DFT results

* the reaction Co(CH2CHCH2)(CO)3* → Co(CH2CHCH)(CO)3* + H* on Si-terminated CoSi2(111) precovered with 8.1 H per nm², 1.49 nm² cell: harmonic transition-state theory on r²SCAN+rVV10//rev-vdW-DF2 (remark: the same calculation in rev-vdW-DF2 missed its lab check on clean surfaces' barriers; the layer has a lower arrangement that the search missed; the barrier may be far too high, as the path may not begin at the reactant's lowest pose; any barrier to entering the layer is left out; may be too fast, as any rise to the separated fragments isn't counted) log10 of the reaction probability per collision from the gas (300 °C, if the layer doesn't block it) -1.2
* Ga1 N1, fluorine-manganese pair (FN–MnGa), charge +2, spin 2, about Cs symmetry, nucleus: Ga with 4 N at 1.94 to 1.98 Å, 3.14 Å from the atom with the most spin, mean of 2 alike: DD-PBE0 on HSE06 geometries (remark: the isotropic part lacks core polarization) isotropic ⁶⁹Ga hyperfine coupling a 16.3 MHz, axial ⁶⁹Ga hyperfine coupling b (A∥ = a + 2b) 1.24 MHz
* beta-Ga2O3, calcium-iron pair (CaGa–FeGa), lowest-energy configuration for each charge state: HSE06 (remark: the supercell may bias an open shell's anisotropy; not checked against measurements) change in formation energy at a hydrostatic volume change of -1.5% (charge -1, Fermi level at the valence band top) 250 meV, change in formation energy at a hydrostatic volume change of +1.5% (charge -1, Fermi level at the valence band top) -248 meV, change in formation energy at -2% biaxial strain in the (001) plane (charge -1, Fermi level at the valence band top) 485 meV, change in formation energy at +2% biaxial strain in the (001) plane (charge -1, Fermi level at the valence band top) -614 meV, change in formation energy at -1% strain under uniaxial stress along [100] (charge -1, Fermi level at the valence band top) 60 meV, change in formation energy at +1% strain under uniaxial stress along [100] (charge -1, Fermi level at the valence band top) -61 meV
* Ru_2 on hydroxylated monoclinic HfO2(-111), terminal OH density 2.3 nm⁻², bridging OH density 2.3 nm⁻², lowest-energy non-flat-lying structure: r²SCAN+rVV10 shortest Ru-Ru distance within the cluster 2.25 Å, shortest distance to a surface O atom 2.07 Å, net Bader charge on the cluster 0.13 e, net Hirshfeld spin moment on the cluster 3.9 μB, adhesion energy against the free cluster frozen in this shape (positive if bound) 2.73 eV
* oxidation of the Al–N bond in the AlN cluster model Al(OH)2(H2O)-NH2 by Br2 in aqueous solution, 3 additional explicit water molecules, 1 M etchant, stepwise oxidation: LC-ωPBE-D3(BJ)/SMD//B3LYP-D4 (remark: this method missed its lab check; a structure keeps a stray imaginary mode; includes the metal's uptake of water; the metal may hold too few waters) Gibbs energy of the third transition state relative to the separated reactants (Al-N breaks, 25 °C) 31.6 kJ/mol
* Ru in place of Al at the coincident-lattice interface between the Al-terminated (001) face of θ-CuAl2 and the Ta-terminated (0001) face of WC-type TaN, Al-site substitutional solute 1.1 Å off the interface plane, 1 solute per 1.08 nm², 3:15 surface-cell ratio, 15° in-plane rotation, TaN under 0.1% and -3.7% strain: r2SCAN (remark: not checked against measurements; an idealized interface, with no sites tried inside the TaN) segregation energy from a substitutional site in bulk CuAl2 (negative if bound) -0.59 eV
* reaction Ru(CH2CHCHCH2)(PhEt)* → Ru(CH2CHCHCH)(PhEt)* + H* on Ru(0001) precovered with 7.5 O per nm², 1.59 nm² cell, PhEt: ethylbenzene: harmonic transition-state theory on rev-vdW-DF2 (remark: this method missed its lab check on clean surfaces' barriers; an adsorbate's ring lies on the surface, and has nearly left its metal; an adsorbed state may be short-lived; the barrier may be far too high, as the path may not begin at the reactant's lowest pose; may be too fast, as any rise to the separated fragments isn't counted) log10 of the forward rate constant in s⁻¹ (200 °C) 5.2, log10 of the forward rate constant in s⁻¹ (300 °C) 6.5, log10 of the forward rate constant in s⁻¹ (400 °C) 7.4
* amorphous ternary oxide containing gallium and zinc in a mole ratio of 1 to 5, O atom (bonded to 3 Ga; 3.53 Å from the defect) at interstitial H (charge -1; as a hydroxyl; nearest metals Ga at 2.3 Å, Zn at 2.6 Å, Zn at 2.7 Å, Ga at 2.7 Å and Ga at 3.4 Å): r2SCAN (remark: such values missed their lab check; a learned potential made the glass; metals trap two of the electrons, and in HSE06 such forms are almost never as stable as charge +1) quadrupole coupling C_Q of ¹⁷O 5.08 MHz, field-gradient asymmetry η 0.60
* alpha-quartz GeO2 (P3121), Y on Ge's site next to Y on Ge's site, charge -1, spin 1/2, about C1 symmetry, nucleus: Ge with 5 O at 1.78 to 1.93 Å, 1.81 Å from the atom with the most spin: PBEsol on HSE06 geometries (remark: this charge is never the stable one; the isotropic part lacks core polarization) isotropic ⁷³Ge hyperfine coupling a 24.1 MHz, axial ⁷³Ge hyperfine coupling b (A∥ = a + 2b) 0.30 MHz
* amorphous In-Zn oxide (In:Zn = 2:1), O atom (bonded to 2 In and 2 Zn at 1.87 to 2.26 Å), defect-free, quenched sample 6: HSE06 on r²SCAN geometries (remark: such values missed their lab check; a learned potential made the glass) quadrupole coupling C_Q of ¹⁷O -2.43 MHz
* Mo(110)/a-Al2O3/Mo(110) (+6.2 O/nm²), O atom (bonded to 2 Al at 1.70 to 1.72 Å with an angle of 142°; 3.1 Å from the defect's centre; 2.7 Å into the amorphous Al2O3 from the electrode's outer plane) at Si on Mo's site (0.3 Å into the electrode from the electrode's outer plane) in a stack: LAK ΔSCF on r²SCAN geometries (remark: atoms' shifts narrowly missed their lab check; one small model of the interface; the stack has a lower, rebuilt form; the shift's zero is unsure by a few tenths of an eV) core-level O 1s binding-energy shift (relative to the mean line 3 to 5.5 Å from the metal in the amorphous Al2O3 without the defect) -1.68 eV
* amorphous ternary oxide containing gallium and zinc in a mole ratio of 5 to 1, O atom (bonded to 3 Ga; 3.81 Å from the defect) at an O vacancy holding one H (charge -1; as H on metal; the missing O was bonded to 3 Ga; nearest metals Ga at 1.6 Å, Ga at 2.1 Å, Ga at 2.2 Å, Zn at 3.2 Å and Ga at 3.6 Å): HSE06 on r²SCAN geometries (remark: such values missed their lab check; a learned potential made the glass; metals trap two of the electrons) quadrupole coupling C_Q of ¹⁷O 6.03 MHz